With HSE06, we obtain for the (1 1 2) facet of Ag2MgSnSe4 [I-4, no. 82] (terminated by Se (out of 4 Se), with Ag2MgSn beneath, from the bulk band edges) an IP of 7.01 eV. Calculations on the (0 1 0) facet of Bi2Ti2O7 [C2/m, no. 12] (Bi-terminated, with 2 O beneath, from the bulk band edges) with r2SCAN yield an IP of 5.75 eV. With HSE06, we obtain for the (102) surface of MgHg2CdSe4 [I-42m] (ending in MgHg2CdSe4 over MgHg2CdSe4, from the bulk band edges) an IP of 6.16 eV. Calculations on the (1 1 -1) facet of RbMnF4·H2O [C2/c, no. 15] (H-terminated, with Rb beneath, from the bulk band edges) with HSE06 yield an IP of 6.55 eV. Calculations on the (0 0 1) facet of MgHgCd2Se4 [I-42m, no. 121] (terminated by a half-occupied layer of Cd, with 2 Se beneath, from the bulk band edges) with r2SCAN+rVV10 yield an IP of 5.74 eV. Calculations on the (1 1 0) facet of InGa3Sb4 [P-43m, no. 215] (InGaSb2-terminated, with Ga2Sb2 beneath, from the bulk band edges) with r2SCAN+rVV10 yield an IP of 4.62 eV. With HSE06, we obtain for the (0 0 1) facet of PtS [P42/m, no. 84] (terminated by a half-occupied layer of Pt, with 2 S beneath, from the bulk band edges) an IP of 6.58 eV. Calculations on the (0 1 1) facet of Rb2BiMoO4(PO4) [Ibca, no. 73] (Rb-terminated, with BiO beneath, from the bulk band edges) with HSE06 yield an IP of 6.08 eV.